DFT results

Compound, Method, Remark, Lattice thermal conductivity along a at 300 K by the Boltzmann equation in r2SCAN [W/(m K)], Lattice thermal conductivity along b at 300 K by the Boltzmann equation in r2SCAN [W/(m K)], Lattice thermal conductivity along c at 300 K by the Boltzmann equation in r2SCAN [W/(m K)], Mean lattice thermal conductivity with one isotope of each element at 300 K by the Boltzmann equation in r2SCAN [W/(m K)], Lattice thermal conductivity in its best direction at 300 K by the Boltzmann equation in r2SCAN [W/(m K)]
pseudobrookite ferric titanate, r²SCAN, without scattering by spins, 7.72, 6.81, 8.96, 7.84, 8.96